First-principles data

Formula	Space group	Functional	Mean atomic volume [Å^3/atom]
Sr2InRuO6	P2_1/c	r2SCAN	13.0